Simulation summary

When a Ga atom (bonded to 5 O; 2.67 Å from the defect) at interstitial H (charge -1; as a hydroxyl; nearest metals Zn at 2.3 Å, Ga at 2.3 Å, In at 2.6 Å, Ga at 2.7 Å and Ga at 3.2 Å) in amorphous InGaZnO4 is calculated with LAK on r2SCAN geometries (remark: such values missed their lab check; a learned potential made the glass; it may ionize in a larger cell; metals trap two of the electrons, and in HSE06 such forms are almost never as stable as charge +1; includes a lasting rearrangement of the glass), the quadrupole coupling C_Q of ⁷¹Ga is 22.4 MHz.